Simulation summary

Formula & Space group & Case & Theory & Lattice thermal conductivity [W/(m K)] & Isotopically pure lattice thermal conductivity [W/(m K)] & Lattice thermal conductivity in 100 nm grains [W/(m K)] & Lattice thermal diffusivity [mm²/s] & Isochoric heat capacity [MJ/(m³ K)] & Heat capacity weighted anharmonic linewidth percent of frequency \\
\hline
Mn$_{3}$PtO$_{8}$ & R$\bar{3}$m & absolute temperature 300 K & r²SCAN+U+rVV10 & 61 & 61 & 26 & 23 & 2.66 & 0.33 \\